{"formula": "Ta3Se2", "sg": "No. 39", "xc": "r2SCAN+rVV10", "bulk modulus divided by modulus of rigidity": 1.58, "longitudinal wave velocity [km s⁻¹]": 3.96, "transverse sound velocity [km s⁻¹]": 2.32, "mean sound velocity vm [km s⁻¹]": 2.57, "Debye temperature θD [K]": 283, "theoretical minimum κL [W/(m K)]": 0.65}
{"formula": "YBCO-124 (Ba2YCu4O8)", "xc": "r²SCAN", "small-sphere absorption in water over the 400–700 nm range [μm²/μm³]": 25, "small-sphere absorption in water over the 700–1350 nm range [μm²/μm³]": 10}
{"formula": "Sn4RuCa", "sg": "No. 140", "xc": "r²SCAN", "real dielectric function ε1(633 nm)": 4.1, "imaginary relative permittivity (2nk) at 633 nm": 21}
{"formula": "Ni9LaSi2", "sg": "No. 141", "xc": "r²SCAN", "elastic stiffness C11 [GPa]": 293, "elastic stiffness C12 [GPa]": 128, "elastic stiffness C13 [GPa]": 122, "elastic stiffness C33 [GPa]": 284, "elastic stiffness C44 [GPa]": 77.6, "elastic stiffness C66 [GPa]": 82.3}